WCoPt [Imm2], under uniaxial strain of +2% in the [010] direction by PBEsol => density of states within about 0.2 eV of the Fermi level 0.817 states/eV per atom, mean Fermi velocity 3.919 10⁵ m/s, energy relative to the unstrained cell 3.600 meV/atom, uniaxial stress, positive in tension 4.363 GPa
Mg3Pd2Ag3 [P-62m] by OFR2 => density of states within about 0.2 eV of the Fermi level 0.338 states/eV per atom
Zr3Ta2AlC2 [P3m1] by HSE06 => density of states within about 0.2 eV of the Fermi level 0.507 states/eV per atom
InTiGa2 [P4/mmm] by LDA => density of states within about 0.2 eV of the Fermi level 0.616 states/eV per atom, mean Fermi velocity 5.155 10⁵ m/s, elastic constant C11 108.9 GPa, elastic constant C12 122.8 GPa, elastic constant C13 75.77 GPa, elastic constant C33 167.3 GPa
WHfNbO6 [P1], cell parameters taken from WHfTiO6 by PBEsol => density of states within about 0.2 eV of the Fermi level 0.527 states/eV per atom
Ti2VSi2 [P4/mbm], uniaxial [110] strain of +1%, laterally clamped by HSE06 => density of states within about 0.2 eV of the Fermi level 0.360 states/eV per atom, energy relative to the unstrained cell 1.545 meV/atom, uniaxial stress, positive in tension 3.414 GPa
InGa3N2As2 [R3m] by PBEsol+D3(BJ) => density of states within about 0.2 eV of the Fermi level 0.213 states/eV per atom
BaFeO3 [Pm-3m], under biaxial strain of -0.75% in the (001) plane by r2SCAN => density of states within about 0.2 eV of the Fermi level 0.133 states/eV per atom, spin polarisation near the Fermi level 65.66 %, largest spin moment on one atom 3.444 μB, energy relative to the unstrained cell 1.159 meV/atom, mean in-plane stress, positive in tension -1.925 GPa